First-principles data

Calculations on CaV2O6 [C2/m] with r²SCAN + SOC yield an energy separation of the spin-split valence bands of 0.00 meV, a k-linear spin-splitting coefficient of the valence band of 0.00 eV Å, a conduction-band spin splitting of 0.00 meV and a spin-splitting coefficient α for conduction electrons of 0.00 eV Å. With r²SCAN + SOC, we obtain for Zr2SeS3 [Pmn21] an energy separation of the spin-split valence bands of 6 meV, a k-linear spin-splitting coefficient of the valence band of 0.25 eV Å, a conduction-band spin splitting of 0.00 meV and a spin-splitting coefficient α for conduction electrons of 0.10 eV Å. With r²SCAN + SOC, we obtain for antimony trifluoride (SbF3) [Ama2, orthorhombic] an energy separation of the spin-split valence bands of 24 meV, a k-linear spin-splitting coefficient of the valence band of 0.12 eV Å, a conduction-band spin splitting of 230 meV and a spin-splitting coefficient α for conduction electrons of 0.99 eV Å. With r²SCAN + SOC, we obtain for Bi6O7Cl3F [Pnma, orthorhombic] an energy separation of the spin-split valence bands of 0.00 meV, a k-linear spin-splitting coefficient of the valence band of 0.00 eV Å, a conduction-band spin splitting of 0.00 meV and a spin-splitting coefficient α for conduction electrons of 0.00 eV Å. With r²SCAN + SOC, we obtain for ordered Rb0.4Li0.6Br [C2/m, monoclinic] an energy separation of the spin-split valence bands of 0.00 meV, a k-linear spin-splitting coefficient of the valence band of 0.00 eV Å, a conduction-band spin splitting of 0.00 meV and a spin-splitting coefficient α for conduction electrons of 0.00 eV Å. Calculations on Y2OBr3 [C2/m, monoclinic] with r²SCAN + SOC yield an energy separation of the spin-split valence bands of 0.00 meV, a k-linear spin-splitting coefficient of the valence band of 0.00 eV Å, a conduction-band spin splitting of 0.00 meV and a spin-splitting coefficient α for conduction electrons of 0.00 eV Å. Calculations on K3NaCu2P2 [Pm, monoclinic] with r²SCAN + SOC yield an energy separation of the spin-split valence bands of 0.00 meV, a conduction-band spin splitting of 0.00 meV and a spin-splitting coefficient α for conduction electrons of 0.07 eV Å. Calculations on TlSc5S8 [C2/m] with r²SCAN + SOC yield an energy separation of the spin-split valence bands of 0.00 meV, a k-linear spin-splitting coefficient of the valence band of 0.00 eV Å, a conduction-band spin splitting of 0.00 meV and a spin-splitting coefficient α for conduction electrons of 0.00 eV Å. Calculations on RaP3 [C2/m, monoclinic] with r²SCAN + SOC yield an energy separation of the spin-split valence bands of 0.00 meV, a k-linear spin-splitting coefficient of the valence band of 0.00 eV Å, a conduction-band spin splitting of 0.00 meV and a spin-splitting coefficient α for conduction electrons of 0.00 eV Å. With r²SCAN + SOC, we obtain for C6H8FeN4O3 [P-1, triclinic] an energy separation of the spin-split valence bands of 0.00 meV, a k-linear spin-splitting coefficient of the valence band of 0.00 eV Å, a conduction-band spin splitting of 0.00 meV and a spin-splitting coefficient α for conduction electrons of 0.00 eV Å. Calculations on C16H14S4 [P21/c, monoclinic] with r²SCAN + SOC yield an energy separation of the spin-split valence bands of 0.00 meV, a k-linear spin-splitting coefficient of the valence band of 0.00 eV Å, a conduction-band spin splitting of 0.00 meV and a spin-splitting coefficient α for conduction electrons of 0.00 eV Å. Calculations on GeSeF [C2/m, monoclinic] with r²SCAN + SOC yield an energy separation of the spin-split valence bands of 0.00 meV, a k-linear spin-splitting coefficient of the valence band of 0.00 eV Å, a conduction-band spin splitting of 0.00 meV and a spin-splitting coefficient α for conduction electrons of 0.00 eV Å. Calculations on Na3CuH4 [Pmn21, orthorhombic] with r²SCAN + SOC yield an energy separation of the spin-split valence bands of 4 meV, a k-linear spin-splitting coefficient of the valence band of 0.05 eV Å and a conduction-band spin splitting of 5 meV. With r²SCAN + SOC, we obtain for Rb3AgF4 [Pmn21] an energy separation of the spin-split valence bands of 0.00 meV and a conduction-band spin splitting of 0.00 meV. With r²SCAN + SOC, we obtain for Na4HfO4 [P-1, triclinic] an energy separation of the spin-split valence bands of 0.00 meV, a k-linear spin-splitting coefficient of the valence band of 0.00 eV Å, a conduction-band spin splitting of 0.00 meV and a spin-splitting coefficient α for conduction electrons of 0.00 eV Å. With r²SCAN + SOC, we obtain for Li2PaTaO6 [P21/c, monoclinic] an energy separation of the spin-split valence bands of 0.00 meV, a k-linear spin-splitting coefficient of the valence band of 0.00 eV Å, a conduction-band spin splitting of 0.00 meV and a spin-splitting coefficient α for conduction electrons of 0.00 eV Å. With r²SCAN + SOC, we obtain for CsCl-type rubidium bromide an energy separation of the spin-split valence bands of 0.00 meV, a k-linear spin-splitting coefficient of the valence band of 0.00 eV Å, a conduction-band spin splitting of 0.00 meV and a spin-splitting coefficient α for conduction electrons of 0.00 eV Å. With r²SCAN + SOC, we obtain for Se [P3221] an energy separation of the spin-split valence bands of 210 meV, a conduction-band spin splitting of 21 meV and a spin-splitting coefficient α for conduction electrons of 0.22 eV Å. With r²SCAN + SOC, we obtain for BaMgTe2O7 [Ama2, orthorhombic] an energy separation of the spin-split valence bands of 0.00 meV and a conduction-band spin splitting of 1 meV. Calculations on CaIn2O4 [Fd-3m] with r²SCAN + SOC yield an energy separation of the spin-split valence bands of 0.00 meV, a k-linear spin-splitting coefficient of the valence band of 0.00 eV Å, a conduction-band spin splitting of 0.00 meV and a spin-splitting coefficient α for conduction electrons of 0.00 eV Å. Calculations on Ca2La4Ti5O18 [R-3m, rhombohedral] with r²SCAN + SOC yield an energy separation of the spin-split valence bands of 0.00 meV, a k-linear spin-splitting coefficient of the valence band of 0.00 eV Å, a conduction-band spin splitting of 0.00 meV and a spin-splitting coefficient α for conduction electrons of 0.00 eV Å. Calculations on Ba3Al(BO3)3 [R-3] with r²SCAN + SOC yield an energy separation of the spin-split valence bands of 0.00 meV, a k-linear spin-splitting coefficient of the valence band of 0.00 eV Å, a conduction-band spin splitting of 0.00 meV and a spin-splitting coefficient α for conduction electrons of 0.00 eV Å. With r²SCAN + SOC, we obtain for Ba3(SH)4S [P-3m1, trigonal] an energy separation of the spin-split valence bands of 0.00 meV, a k-linear spin-splitting coefficient of the valence band of 0.00 eV Å, a conduction-band spin splitting of 0.00 meV and a spin-splitting coefficient α for conduction electrons of 0.00 eV Å. Calculations on In4Sn3O12 [P1, triclinic] with r²SCAN + SOC yield an energy separation of the spin-split valence bands of 1 meV and a conduction-band spin splitting of 0.00 meV. Calculations on Cs2ZrBr4F2 [C2/m, monoclinic] with r²SCAN + SOC yield an energy separation of the spin-split valence bands of 0.00 meV, a k-linear spin-splitting coefficient of the valence band of 0.00 eV Å, a conduction-band spin splitting of 0.00 meV and a spin-splitting coefficient α for conduction electrons of 0.00 eV Å. With r²SCAN + SOC, we obtain for RbLi3Te2 [C2/m] an energy separation of the spin-split valence bands of 0.00 meV, a k-linear spin-splitting coefficient of the valence band of 0.00 eV Å, a conduction-band spin splitting of 0.00 meV and a spin-splitting coefficient α for conduction electrons of 0.00 eV Å. With r²SCAN + SOC, we obtain for ordered Ga1.5Al0.5O3 [P-1, triclinic] an energy separation of the spin-split valence bands of 0.00 meV, a k-linear spin-splitting coefficient of the valence band of 0.00 eV Å, a conduction-band spin splitting of 0.00 meV and a spin-splitting coefficient α for conduction electrons of 0.00 eV Å. Calculations on K4Zn3SnF12 [Im-3m, cubic] with r²SCAN + SOC yield an energy separation of the spin-split valence bands of 0.00 meV, a k-linear spin-splitting coefficient of the valence band of 0.00 eV Å, a conduction-band spin splitting of 0.00 meV and a spin-splitting coefficient α for conduction electrons of 0.00 eV Å. Calculations on Cs2Cd2S3 [C2/m, monoclinic] with r²SCAN + SOC yield an energy separation of the spin-split valence bands of 0.00 meV, a k-linear spin-splitting coefficient of the valence band of 0.00 eV Å, a conduction-band spin splitting of 0.00 meV and a spin-splitting coefficient α for conduction electrons of 0.00 eV Å. Calculations on lanthanum tantalum oxynitride (LaTaON2) [Fmmm, orthorhombic] with r²SCAN + SOC yield an energy separation of the spin-split valence bands of 0.00 meV, a k-linear spin-splitting coefficient of the valence band of 0.00 eV Å, a conduction-band spin splitting of 0.00 meV and a spin-splitting coefficient α for conduction electrons of 0.00 eV Å. With r²SCAN + SOC, we obtain for Fr3K(SeO3)2 [P-3m1, trigonal] an energy separation of the spin-split valence bands of 0.00 meV, a k-linear spin-splitting coefficient of the valence band of 0.00 eV Å, a conduction-band spin splitting of 0.00 meV and a spin-splitting coefficient α for conduction electrons of 0.00 eV Å. Calculations on Na2HgGeBr6 [R3, rhombohedral] with r²SCAN + SOC yield an energy separation of the spin-split valence bands of 9 meV, a k-linear spin-splitting coefficient of the valence band of 0.05 eV Å and a conduction-band spin splitting of 6 meV.